r2SCAN gives MgZnO2 (Pmc21) with Ge on 3.12% of the Zn sites (6.6×10²⁰ cm⁻³) (ordered alloy, periodic array of neutral dopants, at the undoped r2SCAN lattice, site symmetry m, no spin-orbit coupling) (remark: not checked against measurements; another form is close in energy, and other methods may prefer it; the conduction band edge is ill-defined) a doping-induced energy shift of the bottom level of the split CB edge manifold of -1.171 eV, a spectral weight carried by the lowest level arising from the conduction-band-edge splitting of 19 %, a ΔE of the second-lowest split CBM level (doped minus undoped) of 0.232 eV and a fraction of conduction-band-edge spectral weight in the second lowest of the split levels of 78 %.